First-principles data

crystal, case, method, remark, avg. NN bond length at the Cl atom [angstrom], shortest bond length around Cl [angstrom], maximum nearest-neighbor (NN) distance d_max of Cl [angstrom], magnitude of the Cl off-centring from the lattice site [angstrom], average nearest-neighbor distance of the replaced atom in the undoped crystal [angstrom], average linear lattice strain if the cell were allowed to relax [%]
β-Ga2O3 (space group C2/m) doped with 1.6×10²¹ cm⁻³ Cl (2.78% substitution on the O sublattice), "periodic array of neutral dopants, site beside 3 Ga (1 of them tetrahedral), at the undoped r2SCAN lattice, site symmetry m", DFT (r2SCAN), not checked against measurements, 2.348, 2.292, 2.376, 0.39, 1.909, 0.843